Computed values

formula, case, functional, remark, harmonic vibrational wavenumber ν̃ [cm-1]
OH-terminated α-cristobalite SiO2(101) with 4.9 single Si-OH groups per nm², "band of the rock of CH3 bonded to C (mixed with the rock of CH2 bonded to C and N; the highest in wavenumber of 3 such; one mode per cell) at the reacting site after the step O-H* + SiMe3(NEt2) → O-SiMe2(NEt2)* + CH4, in-plane cell area of 1.6 nm²", rev-vdW-DF2, such values missed their lab check in r2SCAN+rVV10; the product may have lower forms, 1172